Within PET-OMAD-S (machine-learned potential), CdZnAg4Ge2Se6Te2 (space group No. 6) is found to have a transverse speed of sound in a polycrystal of 1.500 km/s and an elastic Debye temperature of 169.4 K.
Within PET-OMAD-S (machine-learned potential), Al2Ga2AgCu3Te8 (space group No. 5) is found to have a transverse speed of sound in a polycrystal of 1.876 km/s and an elastic Debye temperature of 206.9 K.
NbRbCsCl4Br2 (space group No. 119) was studied in PET-OMat-S (machine-learned potential), where its transverse speed of sound in a polycrystal equals 0.974 km/s and its elastic Debye temperature equals 100.4 K.
TaV2N3 (space group R32) was studied in r²SCAN, where its transverse speed of sound in a polycrystal equals 5.135 km/s and its elastic Debye temperature equals 802.4 K.